Task: estimate the r2SCAN meta-GGA result for LaNi2GaGe (space group No. 129).
Answer: field gradient Vzz (La) 5.25 ×10²¹ V/m², field gradient's asymmetry (La) 0.00, quadrupole coupling size (La) 26.1 MHz, highest NQR line (La) 5.60 MHz, field gradient Vzz (Ga) -2.97 ×10²¹ V/m² and field gradient's asymmetry (Ga) 0.00

Task: estimate the r2SCAN meta-GGA result for Pd12Sn3Te (space group No. 123).
Answer: field gradient Vzz (Te) 14.1 ×10²¹ V/m² and field gradient's asymmetry (Te) 0.00

Q: What does HSE06 hybrid DFT give for YbSbI6 (space group No. 5)?
A: The sizes of the largest moments within atomic spheres (Yb) is 0.96 μB.

Task: estimate the r2SCAN meta-GGA result for Sr3Pd2Sn9 (space group No. 71).
Answer: permittivity at 633 nm (ε1) -5.9 and permittivity at 633 nm (ε2) 21

Q: What does r2SCAN meta-GGA give for Ta3V3B4 (space group No. 38)?
A: The interband ε2 (3 eV) is 17 and the interband ε2 (5 eV) is 12.

Q: What does r2SCAN+rVV10 give for RbIn2AcBr6 (space group No. 146)?
A: The mean Bader basin volume (Rb) is 29.3 Å³, the mean Bader basin volume (In) is 34.8 Å³, the mean Bader basin volume (Ac) is 26.6 Å³ and the mean Bader basin volume (Br) is 42.4 Å³.

Q: What does r2SCAN+rVV10 give for Ba3Cu2As4 (space group No. 12)?
A: The electrons per atom (filled shells, Ba 5p) is 6.0, the band centre from the Fermi level (filled shells, Ba 5p) is -13.69 eV, the electrons per atom (filled shells, Cu 3d) is 9.8, the band centre from the Fermi level (filled shells, Cu 3d) is -3.20 eV, the electrons per atom (filled shells, As 4s) is 1.8 and the band centre from the Fermi level (filled shells, As 4s) is -10.75 eV.

Task: estimate the r2SCAN+rVV10 result for ScInSnF6 (space group No. 156).
Answer: energy above hull 104 meV/atom, cohesive energy 4.80 eV/atom, density 4.37 g/cm³ and formation energy with spin-orbit coupling -3.055 eV/atom

Task: estimate the r2SCAN+U result for YTiSi2O7 (space group No. 5).
Answer: gap slope with pressure -3.9 meV/GPa, calculated gap slope with log volume 0.60 eV, calculated least direct gap slope with log volume 0.68 eV, log moment slope with log volume 0.13 and hydrostatic bulk modulus 153 GPa

Task: estimate the r2SCAN meta-GGA result for plutonium(III) chloride (PuCl3) (space group No. 176).
Answer: net magnetic moment 1.25 μB/atom

Q: What does r2SCAN meta-GGA give for Ir5Sn6Bi (space group I4mm)?
A: The interband ε2 (3 eV) is 18 and the interband ε2 (5 eV) is 14.

Task: estimate the r2SCAN meta-GGA result for Sr4Ag2O (space group No. 139).
Answer: plasma frequency 3.08 eV, rms Fermi velocity 5.63 ×10⁵ m/s, resistivity times mean free path 30.5 ×10⁻¹⁶ Ω m², lowest plasma frequency 1.89 eV, highest plasma frequency 3.53 eV and resistivity times mean free path along best axis 24.2 ×10⁻¹⁶ Ω m²

Q: What does r2SCAN meta-GGA give for FePt2 (space group No. 141)?
A: The magnetisation is 1.08 T and the spin polarisation at Fermi level is -32 %.

Task: estimate the r2SCAN+U result for Cr3Nb6O11 (space group P-3m1).
Answer: plasma frequency 1.10 eV, rms Fermi velocity 1.51 ×10⁵ m/s, resistivity times mean free path 71.0 ×10⁻¹⁶ Ω m², lowest plasma frequency 0.74 eV, highest plasma frequency 1.24 eV and resistivity times mean free path along best axis 58.9 ×10⁻¹⁶ Ω m²

Q: What does r2SCAN meta-GGA give for Ag13(AsO4)3I4 (space group P21/m)?
A: The mean Bader charge (Ag) is 0.56 e, the mean Bader charge (As) is 2.76 e, the mean Bader charge (O) is -1.20 e and the mean Bader charge (I) is -0.28 e.

Task: estimate the HSE06 hybrid DFT result for Gd2(CN2)NI (space group Cmmm).
Answer: calculated band gap 2.63 eV

Q: What does r2SCAN meta-GGA give for La2Ir4Ga3Sn (space group No. 115)?
A: The mean Bader basin volume (La) is 20.8 Å³, the mean Bader basin volume (Ir) is 24.0 Å³, the mean Bader basin volume (Ga) is 13.6 Å³ and the mean Bader basin volume (Sn) is 18.4 Å³.

Task: estimate the HSE06 hybrid DFT result for K2TlUBr8 (space group No. 10).
Answer: calculated band gap 0.88 eV

Q: What does r2SCAN meta-GGA give for ScWB4 (space group No. 71)?
A: The formation energy is -0.67 eV/atom.

Task: estimate the r2SCAN meta-GGA result for Mg6PtAg3 (space group No. 11).
Answer: states at the Fermi level per eV per atom of its element (Pt 5d) 0.16 and states at the Fermi level per eV per atom of its element (Ag 4d) 0.023

Q: What does r2SCAN+rVV10 give for NaAc2InTe4 (space group P2/m)?
A: The distance to the next valence band is 1.35 eV.

Task: estimate the r2SCAN meta-GGA result for BaAgAuIn (space group R3m).
Answer: interband ε2 (3 eV) 4.9 and interband ε2 (5 eV) 4.6

Task: estimate the r2SCAN+U result for RaEuCuFeO5 (space group No. 99).
Answer: largest spin moment within a sphere 6.02 μB

Task: estimate the r2SCAN meta-GGA result for V2CSb (space group P63/mmc).
Answer: interband ε2 (0.5 eV) 88, interband ε2 (0.75 eV) 54, interband ε2 (1 eV) 50, interband ε2 (1.25 eV) 42, interband ε2 (1.5 eV) 32 and interband ε2 (2 eV) 18